{"formula": "monoclinic Cd₃HgZnTe₅", "sg": "Cm", "case": "Ga at the Cd position (site 3 of 3), 1 out of 9", "xc": "GGA-PBEsol", "lattice constant a [Å]": 15.10, "lattice constant b [Å]": 4.507, "lattice constant c [Å]": 11.09, "mean distance from the doped site to its 4 nearest neighbours [Å]": 2.704, "change in volume per atom [%]": -0.049}
{"formula": "AuZn", "sg": "R-3m", "xc": "GGA-PBEsol", "lattice constant a [Å]": 4.423, "lattice constant c [Å]": 5.428, "density [g/cm³]": 14.21, "mean distance to the nearest neighbour [Å]": 2.709, "mean distance from Zn to its 8 nearest neighbours [Å]": 2.710}